{"formula": "monoclinic ScYC", "sg": "#10", "xc": "PET-OMat-S (machine-learned potential)", "formation energy [eV per atom]": -0.40}